Simulation summary

## PuO2(OH)2 (C2/m, No. 12)
r2SCAN+rVV10 results
net moment: 0.00 μB/atom

## SbAsP2 (Cm, No. 8)
r2SCAN+rVV10 results
volume: 23.3 Å³/atom

## Dy3Co6Sn5 (Immm, No. 71)
r²SCAN results
electrons per atom (filled shells, Sn 5p): 3.0
band centre from the Fermi level (filled shells, Sn 5p): -3.18 eV

## Gd3Fe5O12 (Ia-3d, No. 230)
r2SCAN+U results
electron density of states mass: 0.64 m_e
effective density of conduction states at 300 K: 1.3e+19 per cm³
distance to the next conduction band of its spin: 0.64 eV
distance to the conduction bottom of the other spin: 0.71 eV
hole mass: 2.2 m_e
hole density of states mass: 3.0 m_e

## NiRh6Ir2 (P-1)
r²SCAN results
sizes of spin moments (with spin-orbit coupling, Ni): 0.85 μB
net spin moment (with spin-orbit coupling): 2.40 μB per formula unit

## NaBa2ReN4 (P2_1/m, No. 11)
r²SCAN results
mean Bader basin volume (Na): 9.1 Å³
mean Bader basin volume (Ba): 25.4 Å³
mean Bader basin volume (Re): 12.7 Å³
mean Bader basin volume (N): 18.4 Å³

## Rb2CuVCl6 (P-3m1)
r2SCAN+U+rVV10 results
mean electron mass: 1.60 m_e

## AcMg2Pt (Cmcm)
r²SCAN results
width of hyperbolic range: 0.00 eV
mean interband ε2 from 800 to 2500 nm: 37

## Sr3PdGa10O20 (C2/m)
r²SCAN results
electrons per atom (filled shells, O 2p): 5.0
band centre from the valence band top (filled shells, O 2p): -2.49 eV

## Pd8Si2P (C2/m, No. 12)
r²SCAN results
electrons per atom (filled shells, Pd 4d): 9.3
band centre from the Fermi level (filled shells, Pd 4d): -3.36 eV
electrons per atom (filled shells, Si 3p): 2.7
band centre from the Fermi level (filled shells, Si 3p): -4.62 eV
electrons per atom (filled shells, P 3p): 3.5
band centre from the Fermi level (filled shells, P 3p): -5.23 eV

## HfTi5In4 (P4/mmm)
r²SCAN results
energy of formation: -0.20 eV/atom

## BaPt3Au2 (P6/mmm, No. 191)
r²SCAN results
resistivity times mean free path along worst axis: 20.4 ×10⁻¹⁶ Ω m²

## Cr2Rh (Fd-3m, No. 227)
r²SCAN results
elastic constant (C11): 415 GPa
elastic constant (C12): 199 GPa
elastic constant (C44): 146 GPa

## NaSc4F12 (I4/mmm, No. 139)
r²SCAN results
mean Bader charge (Na): 0.92 e
mean Bader charge (Sc): 2.15 e
mean Bader charge (F): -0.79 e

## Cr2FeCo9 (P4/mmm, No. 123)
r²SCAN results
states at the Fermi level per eV per atom of its element (Cr 3d): 0.59
states at the Fermi level per eV per atom of its element (Fe 3d): 0.46
states at the Fermi level per eV per atom of its element (Co 3d): 0.86

## Cs2NaUBr6 (Fm-3m, No. 225)
r2SCAN+U results
nearest neighbours (Na–Br): 2.88 Å
nearest neighbours (U–Br): 2.90 Å
nearest neighbours (Cs–Br): 4.09 Å